Relaxed structures from a DFT study of H2O adsorbed on Ir(211) precovered with 1.6 hfac per nm²

They can include metastable forms and reference structures, such as a clean host or a free molecule. Learned potentials proposed many of the starting structures, and made any amorphous part.

A slab (C15F18H5Ir120O7), relaxed in rev-vdW-DF2 with the first 60 atoms held:
165
Lattice="13.643 0 0 -2.7286 13.3674 0 0 0 27.5" pbc="T T F"
Ir 6.822 0 6
Ir -0.273 1.337 6
Ir 6.276 2.674 6
Ir -0.819 4.01 6
Ir 5.73 5.347 6
Ir -1.364 6.684 6
Ir 5.184 8.02 6
Ir -1.91 9.357 6
Ir 4.639 10.694 6
Ir -2.456 12.031 6
Ir 2.183 0.446 6.788
Ir 8.732 1.782 6.788
Ir 1.637 3.119 6.788
Ir 8.186 4.456 6.788
Ir 1.091 5.792 6.788
Ir 7.64 7.129 6.788
Ir 0.546 8.466 6.788
Ir 7.094 9.803 6.788
Ir 0 11.139 6.788
Ir 6.549 12.476 6.788
Ir 11.187 0.891 7.575
Ir 4.093 2.228 7.575
Ir 10.642 3.565 7.575
Ir 3.547 4.901 7.575
Ir 10.096 6.238 7.575
Ir 3.002 7.575 7.575
Ir 9.55 8.912 7.575
Ir 2.456 10.248 7.575
Ir 9.004 11.585 7.575
Ir 1.91 12.922 7.575
Ir 0 0 8.363
Ir 6.549 1.337 8.363
Ir -0.546 2.674 8.363
Ir 6.003 4.01 8.363
Ir -1.091 5.347 8.363
Ir 5.457 6.684 8.363
Ir -1.637 8.02 8.363
Ir 4.912 9.357 8.363
Ir -2.183 10.694 8.363
Ir 4.366 12.031 8.363
Ir 9.004 0.446 9.151
Ir 1.91 1.782 9.151
Ir 8.459 3.119 9.151
Ir 1.364 4.456 9.151
Ir 7.913 5.792 9.151
Ir 0.819 7.129 9.151
Ir 7.367 8.466 9.151
Ir 0.273 9.803 9.151
Ir 6.822 11.139 9.151
Ir -0.273 12.476 9.151
Ir 4.366 0.891 9.938
Ir 10.914 2.228 9.938
Ir 3.82 3.565 9.938
Ir 10.369 4.901 9.938
Ir 3.274 6.238 9.938
Ir 9.823 7.575 9.938
Ir 2.729 8.912 9.938
Ir 9.277 10.248 9.938
Ir 2.183 11.585 9.938
Ir 8.732 12.922 9.938
Ir 13.349 1.327 10.72
Ir 6.251 2.664 10.715
Ir 12.808 4.002 10.708
Ir 5.7 5.344 10.716
Ir 12.247 6.683 10.714
Ir 5.155 8.019 10.722
Ir 11.707 9.358 10.716
Ir 4.615 10.684 10.716
Ir 11.162 12.019 10.72
Ir 4.06 13.361 10.715
Ir 8.706 1.769 11.45
Ir 1.622 3.115 11.449
Ir 8.159 4.447 11.445
Ir 2.158 0.434 11.458
Ir 1.049 5.811 11.502
Ir 7.602 7.117 11.456
Ir 0.518 8.463 11.482
Ir 7.074 9.797 11.457
Ir -0.024 11.127 11.476
Ir 6.513 12.467 11.463
Ir 11.194 0.896 12.301
Ir 4.102 2.232 12.294
Ir 10.649 3.555 12.255
Ir 3.546 4.91 12.271
Ir 10.108 6.221 12.3
Ir 2.992 7.572 12.329
Ir 9.556 8.901 12.287
Ir 2.447 10.252 12.27
Ir 9.01 11.618 12.305
Ir 1.908 12.941 12.312
Ir 6.563 1.343 13.141
Ir -0.531 2.674 13.122
Ir 6.01 4.022 13.107
Ir 12.541 5.334 13.101
Ir 5.46 6.693 13.121
Ir 11.997 8.033 13.064
Ir 4.938 9.362 13.124
Ir -2.17 10.697 13.13
Ir 4.358 12.024 13.114
Ir -2.718 13.36 13.134
Ir 8.403 3.109 13.748
Ir 8.961 0.417 13.764
Ir 1.861 1.762 13.76
Ir 1.326 4.444 13.762
Ir 7.907 5.786 13.774
Ir 7.375 8.447 13.786
Ir 6.805 11.13 13.779
Ir -0.28 12.468 13.78
Ir 0.769 7.123 13.867
Ir 0.257 9.795 13.909
Ir 4.304 0.897 14.544
Ir 10.255 4.841 14.531
Ir 9.179 10.222 14.511
Ir 2.148 11.6 14.539
Ir 10.838 2.216 14.56
Ir 3.756 3.549 14.556
Ir 3.211 6.181 14.575
Ir 9.77 7.567 14.566
Ir 2.734 8.916 14.556
Ir 8.667 12.893 14.56
O -0.13 7.659 15.758
C 0.3 8.979 15.943
H 11.947 7.439 16.094
O 10.96 7.3 16.346
C 11.277 3.13 16.414
C 4.251 4.429 16.413
O 10.821 4.418 16.43
O 3.834 5.717 16.431
C 1.745 8.89 16.421
F -1.881 9.871 16.515
O 2.435 11.264 16.46
O 4.052 1.086 16.588
C 10.273 2.045 16.596
C 3.22 3.363 16.601
F -0.152 3.989 16.628
F 6.495 5.215 16.641
C 2.708 9.95 16.566
O 8.403 13.14 16.611
H 10.914 6.379 16.692
F 13.238 1.828 16.888
H 9.294 2.446 16.898
F 6.176 3.06 16.852
H 2.262 3.788 16.922
C -0.606 9.728 16.945
H 1.949 7.975 16.99
F 5 10.447 16.97
C 12.648 3.03 17.081
C 5.627 4.28 17.071
C 10.54 0.729 17.167
C 3.482 2.047 17.164
F -0.138 10.958 17.227
F 4.33 8.42 17.45
C 3.958 9.716 17.422
F -0.656 9.032 18.115
F 8.569 0.229 18.352
F 12.525 3.211 18.419
F 5.501 4.427 18.415
C 9.902 0.416 18.535
F 2.194 0.613 18.555
C 2.977 1.708 18.582
F 3.711 10.103 18.698
F 2.261 2.728 19.103
F 7.688 12.683 19.09
F 4.025 1.466 19.394
F 10.062 1.453 19.385

A slab (C15F18H5Ir120O7), relaxed in rev-vdW-DF2 with the first 60 atoms held:
165
Lattice="13.643 0 0 -2.7286 13.3674 0 0 0 27.5" pbc="T T F"
Ir 6.822 0 6
Ir -0.273 1.337 6
Ir 6.276 2.674 6
Ir -0.819 4.01 6
Ir 5.73 5.347 6
Ir -1.364 6.684 6
Ir 5.184 8.02 6
Ir -1.91 9.357 6
Ir 4.639 10.694 6
Ir -2.456 12.031 6
Ir 2.183 0.446 6.788
Ir 8.732 1.782 6.788
Ir 1.637 3.119 6.788
Ir 8.186 4.456 6.788
Ir 1.091 5.792 6.788
Ir 7.64 7.129 6.788
Ir 0.546 8.466 6.788
Ir 7.094 9.803 6.788
Ir 0 11.139 6.788
Ir 6.549 12.476 6.788
Ir 11.187 0.891 7.575
Ir 4.093 2.228 7.575
Ir 10.642 3.565 7.575
Ir 3.547 4.901 7.575
Ir 10.096 6.238 7.575
Ir 3.002 7.575 7.575
Ir 9.55 8.912 7.575
Ir 2.456 10.248 7.575
Ir 9.004 11.585 7.575
Ir 1.91 12.922 7.575
Ir 0 0 8.363
Ir 6.549 1.337 8.363
Ir -0.546 2.674 8.363
Ir 6.003 4.01 8.363
Ir -1.091 5.347 8.363
Ir 5.457 6.684 8.363
Ir -1.637 8.02 8.363
Ir 4.912 9.357 8.363
Ir -2.183 10.694 8.363
Ir 4.366 12.031 8.363
Ir 9.004 0.446 9.151
Ir 1.91 1.782 9.151
Ir 8.459 3.119 9.151
Ir 1.364 4.456 9.151
Ir 7.913 5.792 9.151
Ir 0.819 7.129 9.151
Ir 7.367 8.466 9.151
Ir 0.273 9.803 9.151
Ir 6.822 11.139 9.151
Ir -0.273 12.476 9.151
Ir 4.366 0.891 9.938
Ir 10.914 2.228 9.938
Ir 3.82 3.565 9.938
Ir 10.369 4.901 9.938
Ir 3.274 6.238 9.938
Ir 9.823 7.575 9.938
Ir 2.729 8.912 9.938
Ir 9.277 10.248 9.938
Ir 2.183 11.585 9.938
Ir 8.732 12.922 9.938
Ir 13.346 1.328 10.719
Ir 6.25 2.665 10.718
Ir 12.803 3.998 10.709
Ir 5.702 5.342 10.716
Ir 12.245 6.683 10.714
Ir 5.152 8.016 10.722
Ir 11.704 9.354 10.717
Ir 4.612 10.684 10.718
Ir 11.156 12.021 10.718
Ir 4.056 13.362 10.718
Ir 1.621 3.11 11.448
Ir 8.159 4.449 11.448
Ir -0.027 11.137 11.449
Ir 2.156 0.439 11.456
Ir 8.704 1.771 11.451
Ir 1.057 5.787 11.454
Ir 7.605 7.119 11.459
Ir 0.523 8.453 11.457
Ir 7.073 9.798 11.46
Ir 6.508 12.468 11.463
Ir 11.19 0.901 12.301
Ir 4.103 2.231 12.3
Ir 10.645 3.561 12.256
Ir 3.55 4.909 12.269
Ir 10.108 6.228 12.306
Ir 3.012 7.582 12.337
Ir 9.56 8.896 12.29
Ir 2.462 10.249 12.284
Ir 9.001 11.62 12.303
Ir 1.911 12.937 12.325
Ir 6.563 1.344 13.145
Ir -0.532 2.674 13.124
Ir 6.013 4.024 13.114
Ir 12.545 5.343 13.106
Ir 5.469 6.69 13.123
Ir -1.617 8.021 13.121
Ir 4.93 9.359 13.129
Ir -2.179 10.697 13.143
Ir 4.355 12.027 13.115
Ir -2.724 13.36 13.131
Ir 0.226 9.808 13.749
Ir 8.962 0.42 13.765
Ir 1.86 1.76 13.76
Ir 8.407 3.115 13.752
Ir 1.317 4.446 13.755
Ir 7.914 5.792 13.78
Ir 0.805 7.088 13.78
Ir 7.369 8.454 13.787
Ir 6.804 11.132 13.78
Ir -0.287 12.469 13.777
Ir 10.269 4.855 14.535
Ir 9.184 10.229 14.505
Ir 4.294 0.889 14.551
Ir 10.839 2.225 14.563
Ir 3.749 3.55 14.559
Ir 3.187 6.182 14.563
Ir 9.795 7.591 14.567
Ir 2.631 8.897 14.603
Ir 2.096 11.557 14.557
Ir 8.665 12.898 14.56
C 11.267 3.148 16.421
C 4.207 4.45 16.42
O 10.812 4.438 16.441
O 3.764 5.731 16.444
C 2.931 9.906 16.533
O 2.48 11.183 16.478
O 4.052 1.09 16.595
C 10.265 2.058 16.596
C 3.2 3.361 16.599
F -0.157 3.996 16.632
F 6.442 5.265 16.637
O 10.69 7.412 16.561
H 11.634 7.734 16.582
O -0.169 7.884 16.644
F 5.173 10.726 16.647
O 8.395 13.152 16.611
C 2.039 8.769 16.665
H 10.746 6.464 16.82
F 13.22 1.84 16.914
H 9.284 2.455 16.893
F 6.147 3.11 16.877
H 2.229 3.765 16.908
C 0.581 8.816 16.928
F -0.372 11.05 16.947
F 4.87 8.593 17.045
C 12.636 3.047 17.091
C 5.584 4.326 17.079
H 2.483 7.843 17.058
C 10.532 0.742 17.165
C 3.479 2.05 17.169
C 4.321 9.82 17.172
C -0.039 10.008 17.739
F -1.167 9.585 18.346
F 8.557 0.275 18.361
F 12.51 3.243 18.428
F 5.456 4.491 18.422
C 9.896 0.429 18.534
F 4.216 10.086 18.499
F 2.294 0.571 18.609
C 2.996 1.72 18.597
F 0.814 10.435 18.687
F 2.21 2.703 19.088
F 7.66 12.68 19.077
F 10.085 1.455 19.394
F 4.059 1.579 19.416

A slab (C15F18H5Ir120O7), relaxed in rev-vdW-DF2 with the first 60 atoms held:
165
Lattice="13.643 0 0 -2.7286 13.3674 0 0 0 27.5" pbc="T T F"
Ir 6.822 0 6
Ir -0.273 1.337 6
Ir 6.276 2.674 6
Ir -0.819 4.01 6
Ir 5.73 5.347 6
Ir -1.364 6.684 6
Ir 5.184 8.02 6
Ir -1.91 9.357 6
Ir 4.639 10.694 6
Ir -2.456 12.031 6
Ir 2.183 0.446 6.788
Ir 8.732 1.782 6.788
Ir 1.637 3.119 6.788
Ir 8.186 4.456 6.788
Ir 1.091 5.792 6.788
Ir 7.64 7.129 6.788
Ir 0.546 8.466 6.788
Ir 7.094 9.803 6.788
Ir 0 11.139 6.788
Ir 6.549 12.476 6.788
Ir 11.187 0.891 7.575
Ir 4.093 2.228 7.575
Ir 10.642 3.565 7.575
Ir 3.547 4.901 7.575
Ir 10.096 6.238 7.575
Ir 3.002 7.575 7.575
Ir 9.55 8.912 7.575
Ir 2.456 10.248 7.575
Ir 9.004 11.585 7.575
Ir 1.91 12.922 7.575
Ir 0 0 8.363
Ir 6.549 1.337 8.363
Ir -0.546 2.674 8.363
Ir 6.003 4.01 8.363
Ir -1.091 5.347 8.363
Ir 5.457 6.684 8.363
Ir -1.637 8.02 8.363
Ir 4.912 9.357 8.363
Ir -2.183 10.694 8.363
Ir 4.366 12.031 8.363
Ir 9.004 0.446 9.151
Ir 1.91 1.782 9.151
Ir 8.459 3.119 9.151
Ir 1.364 4.456 9.151
Ir 7.913 5.792 9.151
Ir 0.819 7.129 9.151
Ir 7.367 8.466 9.151
Ir 0.273 9.803 9.151
Ir 6.822 11.139 9.151
Ir -0.273 12.476 9.151
Ir 4.366 0.891 9.938
Ir 10.914 2.228 9.938
Ir 3.82 3.565 9.938
Ir 10.369 4.901 9.938
Ir 3.274 6.238 9.938
Ir 9.823 7.575 9.938
Ir 2.729 8.912 9.938
Ir 9.277 10.248 9.938
Ir 2.183 11.585 9.938
Ir 8.732 12.922 9.938
Ir 6.79 0.001 10.718
Ir 13.344 1.333 10.72
Ir 6.246 2.664 10.718
Ir 12.793 4.003 10.719
Ir 5.698 5.34 10.718
Ir 12.251 6.676 10.716
Ir 5.161 8.012 10.716
Ir 11.707 9.349 10.714
Ir 4.614 10.689 10.712
Ir 11.152 12.026 10.714
Ir 0.525 8.459 11.45
Ir 7.075 9.798 11.444
Ir 2.15 0.436 11.465
Ir 8.71 1.782 11.457
Ir 1.606 3.115 11.461
Ir 8.154 4.45 11.457
Ir 1.058 5.789 11.457
Ir 7.618 7.12 11.45
Ir -0.036 11.129 11.455
Ir 6.516 12.47 11.463
Ir 11.193 0.906 12.289
Ir 4.087 2.252 12.29
Ir 10.637 3.57 12.336
Ir 3.546 4.919 12.319
Ir 10.105 6.233 12.301
Ir 3.007 7.578 12.294
Ir 9.554 8.915 12.264
Ir 2.465 10.244 12.264
Ir 9.02 11.587 12.321
Ir 1.924 12.901 12.296
Ir 0.002 0.001 13.123
Ir -0.541 2.677 13.12
Ir 6 4.005 13.126
Ir -1.088 5.344 13.127
Ir 5.475 6.696 13.14
Ir -1.622 8.027 13.123
Ir 4.923 9.372 13.11
Ir -2.179 10.701 13.116
Ir 4.368 12.028 13.11
Ir 6.558 1.335 13.153
Ir 8.96 0.436 13.76
Ir 1.886 1.78 13.785
Ir 8.413 3.12 13.779
Ir 1.338 4.448 13.779
Ir 7.865 5.766 13.764
Ir 0.77 7.109 13.763
Ir 7.318 8.469 13.752
Ir 0.236 9.803 13.761
Ir 6.838 11.133 13.773
Ir -0.265 12.465 13.787
Ir 4.267 0.874 14.504
Ir 3.769 3.53 14.547
Ir 3.209 6.24 14.527
Ir 9.743 7.572 14.547
Ir 10.839 2.216 14.615
Ir 10.293 4.897 14.554
Ir 2.669 8.897 14.561
Ir 9.191 10.211 14.566
Ir 2.1 11.57 14.581
Ir 8.677 12.911 14.556
C 10.218 8.463 16.397
C 3.219 9.797 16.38
O 9.827 9.758 16.417
O 2.786 11.079 16.413
O 0.08 1.247 16.475
F 5.464 10.604 16.549
O 8.399 13.294 16.489
C 10.677 1.198 16.56
C 11.565 2.343 16.635
O 10.008 5.149 16.6
O 3.067 6.438 16.596
C 9.157 7.421 16.586
C 2.21 8.707 16.626
O 4.128 3.797 16.707
F -1.185 9.231 16.687
F 8.442 0.384 16.797
C 13.03 2.2 16.776
F -0.232 4.582 16.765
F 12.125 7.074 16.822
F 5.165 8.448 16.803
H 5.091 3.852 16.865
H 8.207 7.876 16.897
H 3.745 4.658 17
H 1.265 9.124 17
C 4.611 9.673 17.012
H 11.144 3.228 17.123
C 9.373 6.101 17.136
C 11.578 8.282 17.076
C 2.519 7.41 17.198
C 9.334 1.268 17.3
F 8.769 2.498 17.251
C 0.055 3.443 17.449
F 1.389 3.321 17.511
F 7.41 5.229 18.126
C 8.646 5.733 18.439
F 11.439 8.39 18.422
F 4.518 9.841 18.354
F 9.519 0.959 18.605
F 0.73 6.826 18.634
C 2.055 7.108 18.632
F -0.417 3.597 18.711
F 9.309 4.802 19.136
F 2.711 6.047 19.142
F 8.453 6.81 19.224
F 2.254 8.166 19.44

A slab (C15F18H5Ir120O7), relaxed in rev-vdW-DF2 with the first 60 atoms held:
165
Lattice="13.643 0 0 -2.7286 13.3674 0 0 0 27.5" pbc="T T F"
Ir 6.822 0 6
Ir -0.273 1.337 6
Ir 6.276 2.674 6
Ir -0.819 4.01 6
Ir 5.73 5.347 6
Ir -1.364 6.684 6
Ir 5.184 8.02 6
Ir -1.91 9.357 6
Ir 4.639 10.694 6
Ir -2.456 12.031 6
Ir 2.183 0.446 6.788
Ir 8.732 1.782 6.788
Ir 1.637 3.119 6.788
Ir 8.186 4.456 6.788
Ir 1.091 5.792 6.788
Ir 7.64 7.129 6.788
Ir 0.546 8.466 6.788
Ir 7.094 9.803 6.788
Ir 0 11.139 6.788
Ir 6.549 12.476 6.788
Ir 11.187 0.891 7.575
Ir 4.093 2.228 7.575
Ir 10.642 3.565 7.575
Ir 3.547 4.901 7.575
Ir 10.096 6.238 7.575
Ir 3.002 7.575 7.575
Ir 9.55 8.912 7.575
Ir 2.456 10.248 7.575
Ir 9.004 11.585 7.575
Ir 1.91 12.922 7.575
Ir 0 0 8.363
Ir 6.549 1.337 8.363
Ir -0.546 2.674 8.363
Ir 6.003 4.01 8.363
Ir -1.091 5.347 8.363
Ir 5.457 6.684 8.363
Ir -1.637 8.02 8.363
Ir 4.912 9.357 8.363
Ir -2.183 10.694 8.363
Ir 4.366 12.031 8.363
Ir 9.004 0.446 9.151
Ir 1.91 1.782 9.151
Ir 8.459 3.119 9.151
Ir 1.364 4.456 9.151
Ir 7.913 5.792 9.151
Ir 0.819 7.129 9.151
Ir 7.367 8.466 9.151
Ir 0.273 9.803 9.151
Ir 6.822 11.139 9.151
Ir -0.273 12.476 9.151
Ir 4.366 0.891 9.938
Ir 10.914 2.228 9.938
Ir 3.82 3.565 9.938
Ir 10.369 4.901 9.938
Ir 3.274 6.238 9.938
Ir 9.823 7.575 9.938
Ir 2.729 8.912 9.938
Ir 9.277 10.248 9.938
Ir 2.183 11.585 9.938
Ir 8.732 12.922 9.938
Ir 13.349 1.327 10.72
Ir 6.251 2.664 10.715
Ir 12.808 4.002 10.708
Ir 5.7 5.344 10.716
Ir 12.247 6.683 10.714
Ir 5.155 8.02 10.722
Ir 11.707 9.358 10.716
Ir 4.615 10.684 10.716
Ir 11.162 12.019 10.72
Ir 4.06 13.361 10.715
Ir 8.706 1.769 11.45
Ir 1.622 3.115 11.449
Ir 8.159 4.447 11.445
Ir 2.158 0.434 11.458
Ir 1.049 5.811 11.502
Ir 7.602 7.117 11.456
Ir 0.518 8.463 11.482
Ir 7.074 9.797 11.457
Ir -0.024 11.127 11.476
Ir 6.513 12.467 11.463
Ir 11.194 0.896 12.301
Ir 4.102 2.232 12.294
Ir 10.649 3.555 12.255
Ir 3.546 4.91 12.271
Ir 10.108 6.221 12.3
Ir 2.992 7.572 12.329
Ir 9.556 8.901 12.287
Ir 2.447 10.252 12.27
Ir 9.01 11.618 12.305
Ir 1.908 12.941 12.312
Ir 6.563 1.342 13.141
Ir -0.531 2.674 13.122
Ir 6.01 4.022 13.107
Ir 12.541 5.334 13.101
Ir 5.46 6.693 13.121
Ir 11.997 8.033 13.064
Ir 4.938 9.362 13.124
Ir -2.17 10.697 13.13
Ir 4.358 12.024 13.114
Ir -2.718 13.36 13.134
Ir 8.403 3.109 13.748
Ir 8.961 0.417 13.764
Ir 1.861 1.762 13.76
Ir 1.326 4.444 13.762
Ir 7.907 5.786 13.774
Ir 7.375 8.447 13.786
Ir 6.805 11.13 13.779
Ir -0.28 12.468 13.78
Ir 0.769 7.123 13.867
Ir 0.257 9.795 13.909
Ir 4.303 0.898 14.544
Ir 10.255 4.84 14.531
Ir 9.179 10.222 14.511
Ir 2.148 11.6 14.539
Ir 10.838 2.216 14.56
Ir 3.756 3.549 14.557
Ir 3.211 6.181 14.575
Ir 9.77 7.567 14.566
Ir 2.734 8.916 14.555
Ir 8.667 12.893 14.56
O -0.13 7.659 15.758
C 0.3 8.979 15.943
H 11.948 7.439 16.094
O 10.961 7.3 16.346
C 11.278 3.13 16.414
C 4.252 4.429 16.413
O 10.822 4.418 16.43
O 3.836 5.718 16.43
C 1.745 8.89 16.421
F -1.881 9.871 16.516
O 2.435 11.264 16.46
O 4.048 1.086 16.588
C 10.273 2.046 16.596
C 3.22 3.365 16.602
F -0.15 3.986 16.625
F 6.498 5.211 16.634
C 2.709 9.95 16.566
O 8.402 13.14 16.611
H 10.915 6.379 16.692
F 13.238 1.826 16.892
H 9.295 2.447 16.898
F 6.174 3.058 16.857
H 2.262 3.791 16.921
C -0.605 9.728 16.945
H 1.95 7.975 16.99
F 5.001 10.449 16.969
C 12.649 3.029 17.081
C 5.628 4.28 17.071
C 10.538 0.729 17.166
C 3.478 2.047 17.163
F -0.138 10.958 17.227
F 4.332 8.421 17.448
C 3.959 9.717 17.421
F -0.655 9.032 18.116
F 8.561 0.275 18.359
F 12.526 3.214 18.419
F 5.504 4.436 18.413
C 9.9 0.417 18.535
F 2.292 0.557 18.59
C 2.98 1.713 18.585
F 3.712 10.103 18.697
F 2.177 2.687 19.064
F 7.655 12.661 19.072
F 10.099 1.437 19.397
F 4.035 1.586 19.416
